| crystal | symmetry | case | theory | remark | result | measured |
|---|---|---|---|---|---|---|
| AlNbO₄ | C2/c, #15 | (010) surface plane, film thickness 5.0 Å | r2SCAN+rVV10 | - | EA 3.40 eV | - |
| VHf₂NbC₄ | C2/m, #12 | (010) surface plane, film thickness 6.3 Å | PBEsol | - | D(E) averaged from about 0.2 eV below to about 0.2 eV above E_F 0.358 states/eV per atom | - |
| MgLa₂MnC | P4/mmm, #123 | point defect Ge_C, 1 in every 6 substituted | r2SCAN | - | substitution energy 0.20 eV | - |
| ZrPtSe₂Te₂ | P3̄m1, #164 | neutral point defect Teᵢ, 24-atom cell, μ_i = μ_i(pure element) | r2SCAN | doubtful: it includes the strain energy of another functional's geometry | formation enthalpy 2.87 eV | - |
| Zr₆C₅O | C2/m, #12 | - | LDA | doubtful: it includes the strain energy of another functional's geometry | heat of formation -1.33 eV atom⁻¹ | - |
| TlZnCl₃ | Cc, #9 | - | r2SCAN | - | lattice parameter along the a axis 8.535 angstrom; length of lattice vector b 10.01 angstrom; c lattice constant 6.988 angstrom | - |
| Sr₂MgBi₂ | Cmc2₁, #36 | - | PET-MAD-S 1.6 (machine-learned potential) | - | heat of formation -0.98 eV atom⁻¹ | - |
| FeAsSe | P21/c | - | HSE06 | - | calculated band gap E_g 1.73 eV | band gap 0.6 eV (arsenopyrite type, ceramic, thermal gap, from data at 600-900 K, resistivity versus temperature) |
| WTi₂IrO₈ | Cmm2, #35 | neutral point defect V_Ti (site 2 of 2), periodic cell with 24 atoms | SCAN+rVV10 | - | D(E) averaged from about 0.4 eV below to about 0.4 eV above E_F 0.345 states/eV per atom | - |
| Ta₅Ru₆Cu | Immm, #71 | - | PET-OMat-S (machine-learned potential) | - | heat of formation -0.31 eV atom⁻¹ | - |
| NbSeSI₂ | P1̄, #2 | atomically thin sheet, number of layers: 2 | r2SCAN+D3(BJ) | - | calculated band gap E_g 1.59 eV | - |
| Cs2UBr6 | Fm-3m | (111) surface, 6.4 Å film | PBEsol | doubtful | D(E) averaged from about 0.2 eV below to about 0.2 eV above E_F 1.119 states/eV per atom; spin polarisation near the Fermi level 100 % | - |
| In₈Te₃Se₂S₃ | Cm, #8 | neutral point defect In_Te (site 1 of 3), periodic cell with 48 atoms | r2SCAN+SOC | - | D(E) averaged from about 0.4 eV below to about 0.4 eV above E_F 0.314 states/eV per atom | - |
| HfWSi₂C₄ | P3m1, #156 | - | PBEsol | doubtful: the cell is unstable against strain in DFT | second-order elastic constant C11 326.4 GPa; second-order elastic constant C12 108.5 GPa; second-order elastic constant C13 134.3 GPa; second-order elastic constant C33 405.6 GPa; second-order elastic constant C44 -18.97 GPa | - |
| La₃Rh₂CuIn₃ | P6̄2m, #189 | (101̄0) surface plane, film thickness 13.0 Å | PBEsol | doubtful | D(E) averaged from about 0.2 eV below to about 0.2 eV above E_F 0.591 states/eV per atom | - |
| Li₂BaMnV₂O₈ | P3̄, #147 | neutral vanadium on the lithium site, periodic cell with 42 atoms | PBEsol | doubtful | calculated width of the largest electronic gap close to E_F 0.520 eV | - |
| AlB₂ | P6/mmm, #191 | (101̄1) surface plane, film thickness 14.2 Å | r2SCAN | - | mean nearest-neighbor separation 1.905 angstrom; distance between the top and bottom atomic planes of the slab 12.54 angstrom; shortest nearest-neighbor distance 1.703 angstrom | - |
| CdHg₂Se₃ | Cc, #9 | - | MACE-MPA-0+D3(BJ) (machine-learned potential) | - | volume 29.5 Å³ per atom | - |
| BeAg₂SnSe₄ | I4̄, #82 | point defect Cl_Se, 1 in every 16 substituted | PBEsol | - | total magnetic moment per cell 0.926 μ_B; highest spin moment of any atom 0.156 μ_B | - |
| stannite Cu2ZnGeS4 | I-42m | Pt substituting for Ge, 1 in 4 | SG4 | - | substitution energy 1.85 eV | - |
| MgZn2NiO4 | Cmmm | - | r2SCAN | - | polycrystalline longitudinal elastic wave velocity v_l 7.226 km s⁻¹; isotropic aggregate V_S 3.950 km s⁻¹; Debye temperature derived from elastic moduli 620.1 K | - |
| In₅As₂Sb₃ | C2/m, #12 | neutral point defect Oᵢ, periodic cell with 30 atoms | HSE06 | - | D(E) averaged from about 0.4 eV below to about 0.4 eV above E_F 0.369 states/eV per atom | - |
| Nb₅Cr₄Al | P4/mmm, #123 | neutral point defect Al_Nb (8-fold site), 40-atom cell, μ_i = μ_i(pure element) | MACE-MPA-0 (machine-learned potential) | - | formation enthalpy -0.37 eV | - |
| Mn₂Bi₃ | - | (0001)-cut slab, thickness ~9 Å, Re replacing the outermost Mn atoms | PBEsol | doubtful: the pseudopotential, basis or grid may have caused an error | magnetic moment 0.53 μ_B/atom | - |